Calculated properties

| Compound | Symmetry | System | Functional | Remark | Result |
|---|---|---|---|---|---|
| monoclinic SrCuInSe3(001) slab | P21/m | 17.0 Å film | GGA-PBEsol | - | ionization potential (IP) 4.8 eV |
| trigonal RuRh2Ga3 | P-3m1 | - | HSEsol | - | N(E) within ~0.4 eV of EF 0.166 states/eV per atom |
| Rh5Co7 | P3m1 | Ag substituting for Rh (site 4 of 5), 20% Ag | optB88-vdW | - | N(E) within ~0.4 eV of EF 1.216 states/eV per atom; spin polarization around the Fermi energy -15.90 %; total magnetic moment per cell 12.75 μ_B; maximum spin magnetic moment on a single atom 1.719 μ_B |
| Ca2IrB | R3m | Ga substituting for B, 1 in 13 | r²SCAN+SOC | - | N(E) within ~0.4 eV of EF 0.547 states/eV per atom |
| tetragonal MnFe2Ni | I4/mmm | - | GGA-PBEsol | doubtful; without LO-TO splitting | highest Γ-point phonon frequency 279 cm-1 |
| rhombohedral CuGaSnSiO6 | R3 | - | MACE-MPA-0 (machine-learned potential) | - | Voigt–Reuss–Hill shear modulus 65.47 GPa; Hill Young's modulus EH 173.9 GPa; C11 334.3 GPa; C12 171.6 GPa; C13 87.43 GPa; C33 220.8 GPa |
| rhombohedral HfTi3C2N2(11-20) slab | R3m | 4.6 Å film | HSE06 | - | calculated energy band gap 0.0 eV |
| rhombohedral LaScO3 | R-3 | - | MACE-MPA-0 (machine-learned potential) | - | Voigt–Reuss–Hill shear modulus 48.63 GPa; Hill Young's modulus EH 129.3 GPa; C11 211.4 GPa; C12 111.5 GPa; C13 82.30 GPa; C33 174.1 GPa |
| trigonal BaTiSe3 | P3m1 | As substituting for Se (9-fold site), 16.7% As | LDA | doubtful | total magnetic moment per cell 0.334 μ_B; maximum spin magnetic moment on a single atom 0.050 μ_B |
| tetragonal Na2Fe2OSe2 | I4/mmm | - | r²SCAN | - | lowest optical-branch frequency at the BZ center (negative for an imaginary mode) 77.08 cm-1 |
| tetragonal BaFeCoP2 | I-4m2 | neutral Co-on-Fe antisite, 25-atom cell | PBEsol+DMFT | - | largest persistent d-electron local moment in the paramagnet 0.217 μ_B; max. d-shell μ_inst 1.723 μ_B |
| Rh3Cu4 | I4/mmm | - | LDA | - | N(E) within ~0.2 eV of EF 0.978 states/eV per atom |
| rhombohedral SnGe3 | R3m | P substituting for Ge (next to 4 Ge), 8.33% P | r²SCAN | - | N(E) within ~0.4 eV of EF 0.158 states/eV per atom |
| TaNb2C3 | C2/m | P substituting for C (site 1 of 2), 1 in 18 | HSE06 | - | N(E) within ~0.4 eV of EF 0.281 states/eV per atom |
| monoclinic AgCu4Zn8 | C2/m | - | r²SCAN | - | N(E) within ~0.4 eV of EF 0.198 states/eV per atom |
| tetragonal ScAg4(110) slab | I4/m | 13.8 Å film | GGA-PBEsol | - | γ_surf 1.5 J/m² |